First-principles data

Sr2IrO4 (I4/mmm) / r2SCAN+DMFT at 600 K with no U on the anions, paramagnetic, from the conductivity under 0.5 eV / plasma energy ħω_p from σ1(ω) below 0.5 eV in dynamical mean-field theory: 2.48 eV
tetragonal HoFeB (P4/nmm) / r2SCAN+DMFT at 600 K with a fixed double counting, paramagnetic, from the conductivity under 0.5 eV / plasma energy ħω_p from σ1(ω) below 0.5 eV in dynamical mean-field theory: 4.23 eV
Ti4AlC3 (P63/mmc) / r2SCAN+DMFT at 600 K, paramagnetic, from the conductivity under 0.5 eV / plasma energy ħω_p from σ1(ω) below 0.5 eV in dynamical mean-field theory: 3.54 eV
Bi2ZnFe2O8(OH)2 (P21/c) / PBEsol+DMFT at 600 K with no U on the anions, paramagnetic, from the conductivity under 0.5 eV (remark: as a metal, which may be false) / plasma energy ħω_p from σ1(ω) below 0.5 eV in dynamical mean-field theory: 1.05 eV